Computed values

formula & symmetry & method & bulk modulus [GPa] & expt. \\
\hline
Sn$_{2}$Cd$_{2}$Se$_{3}$Te & C2/m, no. 12 & r²SCAN & 55 & - \\
Hf2FePdP2 & P-4m2 & PET-OMat-S (machine-learned potential) & 150 & - \\
V$_{5}$C$_{4}$N & R$\bar{3}$m, no. 166 & GGA-PBEsol & 330 & - \\
Sc$_{3}$YN$_{2}$ & P6$_{3}$/mmc, no. 194 & PET-OMat-S (machine-learned potential) & 89 & - \\
tetragonal zircon bismuth vanadium tetraoxide & - & r²SCAN & 125 & BiVO4 (C2/c): bulk modulus 150 GPa \\
IrRhNi4Al6 & I4mm & PET-OMat-S (machine-learned potential) & 172 & - \\
Co2Pt & P-3m1 & GGA-PBEsol & 250 & - \\
LiZnBN$_{2}$ & I$\bar{4}$m2, no. 119 & PET-OMAD-S (machine-learned potential) & 95 & - \\
Hf$_{4}$Rh$_{4}$Sb$_{3}$As & P$\bar{4}$3m, no. 215 & SevenNet-l3i5 (machine-learned potential) & 144 & - \\
MgTiN2 & I-42d & GGA-PBEsol & 147 & - \\
GaB$_{2}$NSb$_{2}$ & P3m1, no. 156 & r²SCAN & 104 & - \\
CaSnI$_{4}$ & C2/m, no. 12 & vdW-DF-cx & 15 & - \\